Simulation summary

GGA-PBEsol run on InNb₆Sn (Pm3̄, no. 200) (remark: doubtful: the cell and its end members may not have kept one structure) finished: enthalpy of mixing ΔH_mix from the Pm3̄n end members Nb₃Sn and Nb₃In = 0.573 meV/atom